| Formula | Symmetry | System | Theory | Remark | Result |
|---|---|---|---|---|---|
| orthorhombic CsYMgSe3 | Cmcm | - | optB88-vdW | - | hole effective mass mh* harmonically averaged over directions 0.755 m_e |
| antiperovskite La3AlC | - | - | DFT (r2SCAN) | without LO-TO splitting | top zone-centre optical mode 137 cm-1 |
| IrBiTe | P213 | - | DFT (PBEsol) | - | average volume per atom 23.1 Å^3/atom |
| monoclinic CdZn2SeTe2 | P2 | uniaxial strain ∥ [010]: -1.2% | hybrid DFT (HSE06) | - | lowest Γ-point phonon frequency excluding acoustic modes (imaginary reported as negative) 31.24 cm-1 |